With r²SCAN+rVV10, we obtain for Ba2RhCu in P63/mmc an exfoliation energy of 37.2 meV/Å², an exfoliation energy of 154 meV/atom, a layer states at Fermi level of 0.64 per eV per atom, a layer work function of 2.83 eV and a layer net moment of 0.66 μB per formula unit. With r²SCAN with HSE06 band edges, we obtain for the point defect V(S) in BaCu2SnS4 in P3121 (6c site (0.06, 0.56, 0.05), most favorable growth conditions for this defect) (remark: further charges may be stable) a formation energy with Fermi level in mid gap of 0.90 eV.